Task: estimate the HISS result for a H interstitial paired with a Mg atom occupying a Si lattice site in β-trisilicon tetranitride (total spin moment of 1 μB in the 0 charge state and 0 μB in the -1 charge state, with a metastable structure in the -1 charge state) (remark: such values missed their lab check).
Answer: vertical optical emission energy, conduction band to defect, charge 0 before capture 4.26 eV, vertical photoionisation energy for electron release from charge state -1 6.22 eV, vertical emission energy for radiative hole capture at charge state -1 0.40 eV and vertical optical transition energy for hole ionization at q = 0 2.37 eV

Q: What does HSE06 hybrid DFT give for Al on Ga's site next to a vacancy of O in β-Ga2O3 [C2/m] (on the Ga site with 6 O neighbours at a mean 2.00 Å and the O site with 3 Ga neighbours at a mean 1.87 Å, net spin 1 μB at charge +1 and 0 μB at charge 0, in a metastable form at charge +1) (remark: one charge is never the lowest (negative U); the pair isn't bound at some charges; such energies were too low in their lab check)?
A: The vertical optical emission energy, conduction band to defect, charge +1 before capture is 0.78 eV and the vertical photoionisation energy for electron release from charge state 0 is 3.45 eV.

Task: estimate the HISS result for the N self-interstitial paired with an In atom occupying a Ga lattice site in hexagonal gallium mononitride (M_tot = 1 μ_B at q = +2, M_tot = 2 μ_B at q = +1) (remark: the pair isn't bound at some charges; such values missed their lab check).
Answer: vertical optical emission energy, conduction band to defect, charge +2 before capture 2.21 eV and vertical optical transition energy for hole ionization at q = +2 1.85 eV

Task: estimate the HISS result for F on O's site next to interstitial H in HfZrO4 [Pc] (on the O site with 1 Hf + 2 Zr neighbours at a mean 2.11 Å, net spin 1 μB at charge -1 and 0 μB at charge -2) (remark: one charge is never the lowest (negative U); the host also self-traps holes; such values missed their lab check).
Answer: vertical emission energy for radiative hole capture at charge state -2 4.32 eV

Task: estimate the r2SCAN meta-GGA result for an Al vacancy paired with a Sc atom occupying an Al lattice site in wurtzite aluminium nitride (M_tot = 2 μ_B at q = -1, M_tot = 1 μ_B at q = -2) (remark: such energies were too low in their lab check).
Answer: vertical optical emission energy, conduction band to defect, charge -1 before capture 2.45 eV, vertical photoionisation energy for electron release from charge state -2 3.56 eV, vertical emission energy for radiative hole capture at charge state -2 1.34 eV and vertical optical transition energy for hole ionization at q = -1 2.45 eV

Task: estimate the HSE06 hybrid DFT result for a Ga vacancy paired with a Hf atom occupying an In lattice site in indium gallium zinc oxide [P2/m, no. 10] (cation-ordered, 6-fold O-coordinated In site at a mean 2.19 Å, total moment 0 μB (charge +2) and 1 μB (charge +1), metastable at charges +2 and +1) (remark: the same atoms are lower as another defect; the spin is unsure; may be a broken-symmetry spin state; such energies were too low in their lab check).
Answer: vertical optical emission energy, conduction band to defect, charge +2 before capture 1.10 eV and vertical optical transition energy for hole ionization at q = +2 1.92 eV

Task: estimate the r2SCAN meta-GGA result for S on O's site next to a vacancy of O in monoclinic HfO2 [P21/c] (on the O site with 3 Hf neighbours at a mean 2.08 Å and the O site with 3 Hf neighbours at a mean 2.08 Å, net spin 1 μB at charge +1 and 0 μB at charge 0, in a metastable form at charge 0) (remark: the host also self-traps holes; such energies were too low in their lab check).
Answer: vertical emission energy for radiative hole capture at charge state 0 2.86 eV and vertical optical transition energy for hole ionization at q = +1 4.48 eV